[r²SCAN] Si substituting for Ni at the Σ9 (221)[1-10] symmetric tilt grain boundary in CsCl-type NiAl, most stable site, one solute atom per 0.74 nm²: closest Si-Ni separation at the solute atom = 2.26 angstrom, closest Si-Al separation at the solute atom = 2.52 angstrom, Bader charge of the Si solute = -1.23 e, Si solute Voronoi volume = 12.6 Å^3
[r²SCAN] Si substituting for Al at the coincidence interface of NiAl(110) with Ta-terminated WC-type TaN(0001), most stable site, one solute atom per 1.51 nm², matched at 13:20 surface cells, rotated by 16.1°, TaN strained by 1.5% and -0.6% (remark: an idealized interface, with no sites tried inside the TaN): closest Si-Ni separation at the solute atom = 2.25 angstrom, closest Si-Ta separation at the solute atom = 2.57 angstrom, closest Si-Al separation at the solute atom = 2.67 angstrom, Bader charge of the Si solute = 0.01 e, Si solute Voronoi volume = 10.8 Å^3